B3 aluminum phosphide; GW (G₀W₀@PBE); calculated electronic band gap: 2.31 eV [experimental value: band gap 2.45 eV (300 K)]